| Compound | System | Theory | Result |
|---|---|---|---|
| gaseous Ge(OMe)3 | name: trimethoxogermanium | ωB97M-V without VV10//ωB97X-D3(BJ) | permanent electric dipole moment 0.72 D |
| gaseous Sn(C14H22N2) | from the crystal with space group Cmcm, 2 formula units per primitive cell | rev-vdW-DF2 | dipole moment magnitude 1.70 D; minimum harmonic wave number 37 cm-1; ⟨Sn–N⟩ 2.100 Å |
| gaseous AuCl(N2) | name: chloro(dinitrogen)gold | ωB97M-V without VV10//ωB97X-D3(BJ) | permanent electric dipole moment 5.07 D |
| gaseous RuCl2(CO)3 | - | PBE0-D3(BJ) | dipole moment (magnitude) 4.67 D; HOMO energy -7.96 eV; theoretical HOMO/LUMO gap, ΔE(H-L) 4.13 eV; zero-point energy (ZPE) 75.2 kJ mol⁻¹; Sm° (T = 298 K) 433 J/(mol K) |
| gaseous TiH2Cl2 | name: dichlorodihydridotitanium | ωB97M-V without VV10//ωB97X-D3(BJ) | permanent electric dipole moment 0.28 D |
| an isolated pair of neutral Rb and Tl atoms | lowest electronic state found, positive if the Tl end is positive | scalar-relativistic r²SCAN | μ(R = 2.4 Å) -7.67 D; μ(R = 2.6 Å) -8.01 D; μ(R = 2.8 Å) -8.47 D; μ(R = 3 Å) -4.93 D |
| gaseous MoF(OH) | name: fluoro(hydroxo)molybdenum | ωB97M-V without VV10//ωB97X-D3(BJ) | permanent electric dipole moment 2.12 D |
| gaseous P(NCO)3 | - | PBE0-D3(BJ) | total dipole moment 0.61 D; HOMO level -7.80 eV; theoretical HOMO-LUMO separation 6.75 eV; zero-point energy (ZPE) 112.1 kJ mol⁻¹; standard-state entropy at 298 K 414 J/(mol K); calculated harmonic wavenumber of the strongest IR absorption band 2361 cm-1 |
| pair of neutral Mn and Cs atoms in vacuum | lowest electronic state found, positive when Cs carries the partial positive charge | scalar-relativistic r²SCAN | μ(R = 0.7 Å) 0.81 D; μ(R = 0.8 Å) 2.74 D; μ(R = 0.9 Å) 1.23 D; μ(R = 1 Å) 1.25 D; μ(R = 1.1 Å) 1.31 D; μ(R = 1.2 Å) 0.10 D |
| an isolated pair of neutral Na and Ti atoms | lowest electronic state found, positive if the Ti end is positive | scalar-relativistic r²SCAN | μ(R = 0.4 Å) 2.20 D; μ(R = 0.45 Å) 0.31 D; μ(R = 0.5 Å) 0.45 D; μ(R = 0.6 Å) 1.11 D; μ(R = 0.7 Å) 2.41 D; μ(R = 0.8 Å) 1.66 D |
| gaseous Mo(CH2SiH2CH2SiH2Cl)Cl4 | - | ωB97X-D3(BJ) | magnitude of the dipole moment 1.30 D |
| gaseous Hf(C5Me5)(iPr-famd)Cl2 | from the crystal with space group P212121, 4 formula units per primitive cell, hypothetical packing copied from the Zr analogue, an ordered model of a disordered crystal | rev-vdW-DF2 | dipole moment magnitude 4.84 D; ⟨Hf–Cl⟩ 2.399 Å; ⟨Hf–N⟩ 2.220 Å; ⟨Hf–C⟩ 2.488 Å |